DFT results

NaLiV2O6 in C2, no spin / DFT-r2SCAN / density: 2.93 g/cm³ / cohesive energy: 5.42 eV/atom
Sc<sub>4</sub>Fe<sub>2</sub>AlSi<sub>3</sub> in P2<sub>1</sub>/m, #11 / DFT-r2SCAN / largest atomic moment: 2.33 μB / magnetisation: 0.00 T / size of the spin polarisation at Fermi level: 0.0 % / lead of parallel spins over the best other order: -23 meV per magnetic atom